Computed values

SrLaSe2F (P4/nmm)
functional: r²SCAN+rVV10
conduction-band density-of-states effective mass: 0.89 m0
electron effective density of states (Nc) at 300 K: 2.1e+19 per cm³
energy difference between the first and second conduction bands: 0.49 eV
mh*: 1.5 m0
mh* (DOS): 13 m0
Nv at 300 K: 1.1e+21 per cm³

CsHgBr2 (I-42m, No. 121)
functional: r²SCAN+rVV10
mean Bader charge on cesium atoms: 0.84 e
mean Bader charge on mercury atoms: 0.38 e
mean Bader charge on bromine atoms: -0.61 e

Sr3Au6Sn2Si (P-3m1, No. 164)
functional: r2SCAN
ρλ along the worst axis: 24.5 ×10⁻¹⁶ Ω m²

Zr5CdPb3 (P63/mcm, No. 193)
functional: r2SCAN
real part of the dielectric constant at a wavelength of 633 nm: 3.7
imaginary permittivity ε″ at 633 nm: 19

LaCrIrO6 (P-31c, No. 163)
functional: r²SCAN+U
VB1–VB2 splitting in the spin channel of the VBM: 0.15 eV

tychite (Na6Mg2(CO3)4(SO4))
functional: HSE06
calculated E_gap: 6.58 eV

MgPt7Sb2 (I4/mmm, No. 139)
functional: r2SCAN
formation energy per atom: -0.46 eV/atom

BaLaZn2Ge2 (P-3m1)
functional: r2SCAN
real part of the dielectric constant at a wavelength of 633 nm: 1.4
imaginary permittivity ε″ at 633 nm: 18

La3ScIn4 (P4/mmm, No. 123)
functional: r2SCAN
optical reflectivity R at 450 nm: 57 %
optical reflectivity R at 550 nm: 59 %
optical reflectivity R at 633 nm: 57 %
optical reflectivity R at 650 nm: 57 %

Rb3LaSc2Se6 (C2/m)
functional: r²SCAN+rVV10 shifted to the HSE06 gap
direct absorption onset at α = 1 μm⁻¹: 3.19 eV
calculated offset of the absorption onset above the band gap: 0.64 eV
direct absorption onset at α = 10 μm⁻¹: 3.30 eV
absorption coefficient at 589 nm from direct transitions: 0.00 per μm
theoretical maximum power conversion efficiency of a 0.5 μm thick solar cell from direct absorption: 2.5 %

TlCrSnCl6 (P312, No. 149)
functional: r²SCAN+U+rVV10
VB1–VB2 splitting in the spin channel of the VBM: 0.06 eV

SrCoAs2 (Cmcm)
functional: r2SCAN
volume per atom: 19.9 Å³ per atom

Sr15Pd5O24 (R32, No. 155)
functional: r2SCAN
Pd 4d PDOS per atom integrated over occupied states: 8.1
VBM-referenced center of mass of the occupied Pd 4d partial DOS: -3.56 eV
O 2p PDOS per atom integrated over occupied states: 5.2
VBM-referenced center of mass of the occupied O 2p partial DOS: -2.22 eV

TlNiAtO6 (P312, No. 149)
functional: r²SCAN+U
Fermi-level DOS projected onto Tl 6s orbitals (per eV per Tl atom): 0.015
Fermi-level DOS projected onto Tl 6p orbitals (per eV per Tl atom): 0.005
Fermi-level DOS projected onto Ni 3d orbitals (per eV per Ni atom): 0.26
Fermi-level DOS projected onto At 6p orbitals (per eV per At atom): 0.003
Fermi-level DOS projected onto O 2p orbitals (per eV per O atom): 0.13

La6GeP2S3 (C2/m, No. 12)
functional: r²SCAN+rVV10
average QTAIM atomic volume of La: 22.8 Å3
average QTAIM atomic volume of Ge: 34.4 Å3
average QTAIM atomic volume of P: 32.1 Å3
average QTAIM atomic volume of S: 29.8 Å3

Mn3Fe2Nb(PO4)6 (P1)
functional: r²SCAN+U shifted to the HSE06 gap
long-wavelength refractive index: 1.84
ε∞: 3.39
refractive index at 589 nm: 1.93
optical birefringence (λ → ∞): 0.133
optical anisotropy Δn (589 nm): 0.207
direct absorption onset at α = 1 μm⁻¹: 2.34 eV